Calculated properties

Compound  Space group  Functional  ⟨dNN⟩ (Cd site, 6-fold coordination) [angstrom]
Sr₂RuCdO₆  C2/m  r²SCAN  2.246
Ba₂CdCaSe₄  P2/m  r²SCAN  2.973
CdTe5  P2/m  GGA-PBEsol  2.992